Calculated properties

- chalcopyrite ZnSnSb2(110) surface, d_slab = 8.9 Å: HSE03 theoretical energy gap 0.38 eV [measured: bulk ZnSnSb2 (chalcopyrite, I-42d): band gap = 0.4 eV]
- PdNiGe (space group P4/nmm), (001) surface, 6.3 Å film: GGA-PBEsol theoretical energy gap 0.00 eV
- BAl2P2As(100) surface (space group Imm2), d_slab = 7.3 Å: r²SCAN theoretical energy gap 1.26 eV
- AgAsO2(001) surface (space group C2), d_slab = 6.3 Å: HSE06@PBE theoretical energy gap 3.53 eV